Simulation summary

Task: estimate the r2SCAN result for intermetallic LaAuIn (P-62m).
Answer: width of the hyperbolic region 0.00 eV and interband ε2 averaged over 800–2500 nm 37

Task: estimate the r2SCAN result for the lanthanum europium palladium arsenide LaEuPd2As2 (P-3m1).
Answer: V/N 22 Å^3/atom

Q: What does r²SCAN+rVV10 give for Rb2HgTeO4 (I-4)?
A: The 5p orbital population per Te atom (occupied states) is 1.4, the band center ε_5p − E_VBM of occupied Te states is -4.46 eV, the 2p orbital population per O atom (occupied states) is 5.0 and the band center ε_2p − E_VBM of occupied O states is -2.19 eV.

Q: What does r²SCAN+rVV10 give for intermetallic La3Y2Bi3 (P63/mcm)?
A: The total magnetic moment per atom is 0.0 μ_B/atom.

Q: What does r2SCAN give for InTlAs2O7 (P-1)?
A: The V/N is 16 Å^3/atom.

Task: estimate the r²SCAN+rVV10 result for FeN2Se2 (C2/m).
Answer: ε2^inter(0.5 eV) 8.0, ε2^inter(0.75 eV) 8.3, ε2^inter(1 eV) 13, ε2^inter(1.25 eV) 8.5, ε2^inter(1.5 eV) 9.7 and ε2^inter(2 eV) 7.4

Task: estimate the r²SCAN+rVV10 result for the thallium protactinium chloride Tl2PaCl7 (C2/c).
Answer: 6s orbital population per Tl atom (occupied states) 1.9, band center ε_6s − E_VBM of occupied Tl states -2.72 eV, 6p orbital population per Tl atom (occupied states) 0.7, 6d orbital population per Pa atom (occupied states) 2.5, 5f orbital population per Pa atom (occupied states) 1.5 and band center ε_5f − E_VBM of occupied Pa states -1.49 eV

Q: What does r2SCAN give for intermetallic Sr2Rh4IrSn3 (P-4m2)?
A: The partial DOS of Sr 4d states at EF per eV and Sr atom is 0.34, the partial DOS of Rh 4d states at EF per eV and Rh atom is 0.57, the partial DOS of Ir 5d states at EF per eV and Ir atom is 1.55, the partial DOS of Sn 5s states at EF per eV and Sn atom is 0.065 and the partial DOS of Sn 5p states at EF per eV and Sn atom is 0.30.